bare Ru(0001), Ru atom (in C8H10O2Ru; bonded to 6 C, and to 2 Ru of the surface) of the adsorbed product of the step Ru(dmbd)(CO)3 → Ru(dmbd)(CO)2* + CO* (dmbd = 2,3-dimethylbutadiene), coverage 0.99 per nm²; r2SCAN on r2SCAN+rVV10 geometries (remark: the product may have lower forms); ground-state Bader charge of Ru 0.53 e; q_Bader(Ru) with the core hole (hole charge included) 0.16 e; change in adsorbate Bader electron population from the ground state to the core-hole state (overestimates electron transfer) 1.01